| Crystal | Symmetry | Case | Functional | Remark | Result |
|---|---|---|---|---|---|
| CdCuOS | P4/nmm | (100)-plane biaxial strain: +1.5% | optB88-vdW | - | N(E) within ~0.2 eV of E_F 0.333 states/eV per atom; E_strained − E_unstrained 1.774 meV per atom; half-trace of the in-plane stress tensor (compression negative) 1.253 GPa |
| Au2Cu3 | I4/mmm | at 3 GPa | r2SCAN-L | - | N(E) within ~0.2 eV of E_F 0.288 states/eV per atom |
| In3Al2P2Bi3 | R3m | cell parameters taken from In3Al2P2Sb3 | r2SCAN+SOC | - | N(E) within ~0.2 eV of E_F 0.067 states/eV per atom |
| AlBAsSb | R3m | - | HSE06 | - | N(E) within ~0.2 eV of E_F 0.076 states/eV per atom |
| Ni2CuIn | P4/mmm | - | WC | - | N(E) within ~0.2 eV of E_F 0.339 states/eV per atom; mean magnitude of the group velocity on the Fermi surface 4.392 10⁵ m/s |
| Pd2CuAl | P4/mmm | - | r2SCAN+rVV10 | - | N(E) within ~0.2 eV of E_F 0.188 states/eV per atom; mean magnitude of the group velocity on the Fermi surface 7.376 10⁵ m/s; direction-averaged Drude plasma frequency 4.950 eV; ab-plane unscreened plasma frequency 4.314 eV; Drude ħω_p (c-axis component) 6.024 eV; orientation-averaged ρλ product 17.41 10⁻¹⁶ Ω m² |
| BaY2O2 | I4/mmm | - | HSE06 | - | N(E) within ~0.2 eV of E_F 0.395 states/eV per atom; Voigt–Reuss–Hill shear modulus 19.02 GPa; VRH Young's modulus 48.39 GPa; stiffness matrix element C11 83.70 GPa; stiffness matrix element C12 14.86 GPa; stiffness matrix element C13 16.77 GPa |
| Au2Zn4GeSi | P-6m2 | - | LDA | doubtful | N(E) within ~0.2 eV of E_F 0.409 states/eV per atom |
| YCo2P2 | I4/mmm | - | vdW-DF-cx | - | N(E) within ~0.2 eV of E_F 0.483 states/eV per atom; spin polarization near E_F -9.66 %; largest atomic spin magnetic moment 0.637 μB |
| Ti2PtAu | P4/mmm | cell parameters taken from Ti2PtPd | LDA (VWN) | - | N(E) within ~0.2 eV of E_F 1.107 states/eV per atom; mean magnitude of the group velocity on the Fermi surface 3.923 10⁵ m/s; largest atomic spin magnetic moment 0.000 μB |
| Y2AuAg | Amm2 | - | LDA | - | N(E) within ~0.2 eV of E_F 0.798 states/eV per atom; mean magnitude of the group velocity on the Fermi surface 3.461 10⁵ m/s |
| VFeB2 | Amm2 | at 10 GPa | r2SCAN+rVV10 | - | N(E) within ~0.2 eV of E_F 0.425 states/eV per atom; mean magnitude of the group velocity on the Fermi surface 3.426 10⁵ m/s; spin polarization near E_F -4.27 %; largest atomic spin magnetic moment 1.952 μB |
| CaRhCoP2 | I-4m2 | +1.5% [110]/[001] shear strain | r²SCAN | - | N(E) within ~0.2 eV of E_F 0.448 states/eV per atom; spin polarization near E_F 24.92 %; largest atomic spin magnetic moment 1.107 μB; E_strained − E_unstrained 0.912 meV per atom; shear stress component 1.308 GPa |
| Ti2CuB2 | Cmmm | - | r2SCAN+SOC | - | N(E) within ~0.2 eV of E_F 0.383 states/eV per atom |
| AlRh2Si | P4/mmm | - | PBEsol | - | N(E) within ~0.2 eV of E_F 0.336 states/eV per atom; mean magnitude of the group velocity on the Fermi surface 5.745 10⁵ m/s; Voigt–Reuss–Hill shear modulus 83.30 GPa; VRH Young's modulus 221.6 GPa; stiffness matrix element C11 401.1 GPa; stiffness matrix element C12 99.72 GPa |
| TiNbRu2 | P4/mmm | +1.2% [100]/[001] shear strain | revTPSS | - | N(E) within ~0.2 eV of E_F 0.979 states/eV per atom; mean magnitude of the group velocity on the Fermi surface 3.293 10⁵ m/s; E_strained − E_unstrained 0.768 meV per atom; shear stress component 1.205 GPa |
| NbTiCN | P-6m2 | cell parameters taken from NbMoCN | optB88-vdW | - | N(E) within ~0.2 eV of E_F 0.417 states/eV per atom |
| SrLa2AlO | P4/mmm | - | OFR2 | - | N(E) within ~0.2 eV of E_F 0.448 states/eV per atom |
| GeSn6C | P3m1 | (0001)-plane biaxial strain: +1.2% | HSE03 | - | N(E) within ~0.2 eV of E_F 0.230 states/eV per atom; E_strained − E_unstrained 2.713 meV per atom; half-trace of the in-plane stress tensor (compression negative) 1.198 GPa |
| Ta2V2CN3 | P3m1 | - | PBEsol+SOC | - | N(E) within ~0.2 eV of E_F 0.434 states/eV per atom |
| V3W2 | R-3m | - | r2SCAN+SOC | - | N(E) within ~0.2 eV of E_F 1.041 states/eV per atom |
| MgYPdRh | F-43m | - | LDA | doubtful: the average over energy may be far from the value at the Fermi level itself, and can even change the other way | N(E) within ~0.2 eV of E_F 0.472 states/eV per atom |
| AuSbS | Pmn21 | - | PBEsol+SOC | - | N(E) within ~0.2 eV of E_F 0.225 states/eV per atom |
| Co4PtNi | P6/mmm | - | LDA | - | N(E) within ~0.2 eV of E_F 1.220 states/eV per atom; spin polarization near E_F -77.09 %; largest atomic spin magnetic moment 1.712 μB |